compound  space group  system  functional  remark  result
tetragonal BaZrN₂  I4̄2d  -  HSE06  -  volume 19.3 Å³ per atom
monoclinic SrY₂Se₄  P2/m  -  PBEsol  -  mean electron mass 0.40 electron masses
tetragonal TiCuAl₂  P4/mmm  in the unit cell of TiPtAl₂  MACE-MPA-0 (machine-learned potential)  -  shear modulus (Hill average) 43.58 GPa; Young's modulus (Hill average) 113.2 GPa; elastic constant C11 157.6 GPa; elastic constant C12 49.06 GPa; elastic constant C13 83.45 GPa; elastic constant C33 102.2 GPa
tetragonal BeTl₂GeTe₄  I4̄2m  100% unlike-species pairs, I4̄2m ordering  PBEsol  doubtful: the gap is so narrow that the bands may be crossed or inverted  calculated band gap 0.08 eV
trigonal Cs₂YScO₄  P3̄m1  -  PBEsol  -  hole mass (harmonic mean over directions) 1.119 m_e; shear modulus (Hill average) 47.63 GPa; Young's modulus (Hill average) 122.2 GPa; elastic constant C11 197.1 GPa; elastic constant C12 66.60 GPa
tetragonal Au₅Cu₃  I4mm  P = 4 GPa  EV93  -  density of states within about 0.2 eV of the Fermi level 0.266 states/eV per atom
rock-salt tantalum carbide  -  +0.8% uniaxial deformation along [110]  LDA  -  density of states within about 0.2 eV of the Fermi level 0.315 states/eV per atom; mean Fermi velocity 9.483 10⁵ m/s
monoclinic CsKAu₂Cl₈  C2  -  HSE06  -  calculated band gap 3.37 eV